{"formula": "Cr1 N1", "sg": "P6_3/mmc", "case": "no spin", "expt.": "Cr1 N1 (Fm-3m): formation enthalpy = -29 kcal/mol (298 K)", "xc": "DFT (PBE)", "heat of formation [eV atom⁻¹]": -0.31}
{"formula": "PrSn3", "sg": "Pm-3m", "expt.": "formation enthalpy = -55.94 kcal/mol (AuCu3 type, 298 K, DTA)", "xc": "DFT (PBE)", "heat of formation [eV atom⁻¹]": -0.50}
{"formula": "Ac1 P1 S4 Th2", "sg": "P2_1/c", "xc": "r2SCAN+rVV10", "heat of formation [eV atom⁻¹]": -2.26}
{"formula": "S2 Te1 Tm2", "sg": "P-3m1", "xc": "r2SCAN meta-GGA", "heat of formation [eV atom⁻¹]": -2.10}
{"formula": "KYTe2", "sg": "P63/mmc", "xc": "r2SCAN+rVV10", "heat of formation [eV atom⁻¹]": -1.66}
{"formula": "O2 Te1", "sg": "Fdd2", "expt.": "O2 Te1 (P41212): formation enthalpy = -77.58 kcal/mol (291 K)", "xc": "r2SCAN+rVV10", "heat of formation [eV atom⁻¹]": -1.10}
{"formula": "ZrAuAl", "sg": "P-6m2", "xc": "r2SCAN meta-GGA", "heat of formation [eV atom⁻¹]": -0.68}
{"formula": "Na1 O8 Sb3", "sg": "I222", "xc": "r2SCAN meta-GGA", "heat of formation [eV atom⁻¹]": -1.49}
{"formula": "Cd1 Cl2 I2 Tl2", "sg": "I4/mmm", "xc": "r2SCAN meta-GGA", "heat of formation [eV atom⁻¹]": -1.02}
{"formula": "Ag1 Te2 Tm1", "sg": "R3m", "xc": "r2SCAN+rVV10", "heat of formation [eV atom⁻¹]": -1.02}
{"formula": "H2 K1 P1", "sg": "P2_1/m", "xc": "r2SCAN meta-GGA", "heat of formation [eV atom⁻¹]": -0.35}
{"formula": "F7 Li2 Rh1", "sg": "P4_2/m", "xc": "DFT (PBE)", "heat of formation [eV atom⁻¹]": -2.03}
{"formula": "Ca1 O6 Sr2 W1", "sg": "Imm2", "xc": "r2SCAN meta-GGA", "heat of formation [eV atom⁻¹]": -2.99}
{"formula": "Na2H(OH)", "sg": "P42/m", "xc": "DFT (PBE)", "heat of formation [eV atom⁻¹]": -0.84}
{"formula": "Bi1 Sc1 Se3", "sg": "Pnma", "xc": "r2SCAN+rVV10", "heat of formation [eV atom⁻¹]": -1.19}
{"formula": "Ag1 Cd1 Cs1 H4", "sg": "F-43m", "xc": "r2SCAN meta-GGA", "heat of formation [eV atom⁻¹]": -0.04}